Ag6Mo2O7ClF3 [P3m1, No. 156]; DFT-r2SCAN; formation energy: -1.4 eV/atom